Within PBEsol on HSE06 geometries, a palladium substitutional on titanium (Pd_Ti) in rutile (TiO₂) (charge +2, spin 1, about Cs symmetry, nucleus: O with 1 Pd at 1.95 Å and 2 Ti at 1.95 to 1.97 Å, 2.97 Å from the atom with the most spin, mean of 2 alike) (remark: a lower, rearranged state exists) is found to have an a_iso(¹⁷O) of -0.26 MHz, an axial component of the ¹⁷O hyperfine tensor, (A∥ − A_iso)/2 of 3.48 MHz, a ¹⁷O quadrupolar coupling constant C_Q of -5.58 MHz and a net spin within the atom's Voronoi cell of 0.061 electrons.